PET-OMat-S (machine-learned potential) predicts that Na$_{2}$LiAgBe$_{4}$Sb$_{4}$ (C2/m, No. 12) has a bulk modulus of 37 GPa. DFT (PBEsol) gives CaYIr$_{3}$Rh intermetallic (R3m, No. 160) a bulk modulus of 191 GPa. DFT (PBEsol) predicts that Ga$_{5}$AlP$_{4}$Bi$_{2}$ (Pmm2, No. 25) has a bulk modulus of 65 GPa. PET-OMAD-S (machine-learned potential) gives ScHfZr3 (Cm) a bulk modulus of 82 GPa. DFT (r2SCAN) predicts that LaAu$_{4}$ intermetallic (I4/mmm, No. 139) has a bulk modulus of 105 GPa. PET-OMat-S (machine-learned potential) gives Li$_{2}$SiSSe$_{2}$ (Imm2, No. 44) a bulk modulus of 34 GPa. PET-MAD-S 1.6 (machine-learned potential) predicts that ordered Ta$_{0.25}$Nb$_{0.75}$Ga (Cm, No. 8) has a bulk modulus of 153 GPa. PET-MAD-S 1.6 (machine-learned potential) gives GaIn$_{4}$P$_{2}$As$_{3}$ (Imm2, No. 44) a bulk modulus of 61 GPa. GAM predicts that Co$_{6}$In$_{2}$CN (Fm$\bar{3}$m, No. 225) has a bulk modulus of 160 GPa. SevenNet-l3i5 (machine-learned potential) gives Ba$_{2}$Mn$_{2}$Ni$_{2}$Sb$_{3}$As (C2, No. 5) a bulk modulus of 50 GPa. DFT (PBEsol) predicts that K$_{3}$H$_{2}$F (Immm, No. 71) has a bulk modulus of 19 GPa. LDA+SOC predicts that BaCaAg2As2 (P-3m1) has a bulk modulus of 64 GPa. DFT (r2SCAN) predicts that Sr2OTe (P4/nmm) has a bulk modulus of 47 GPa. DFT (PBEsol) gives Ti$_{2}$Ru$_{4}$IrAl$_{3}$ intermetallic (P4mm, No. 99) a bulk modulus of 231 GPa. vdW-DF3-opt2 predicts that CsRbH$_{2}$I$_{4}$ (I422, No. 97) has a bulk modulus of 11 GPa. PET-MAD-S 1.6 (machine-learned potential) predicts that CdHg$_{3}$SeS$_{2}$Te (Cm, No. 8) has a bulk modulus of 48 GPa.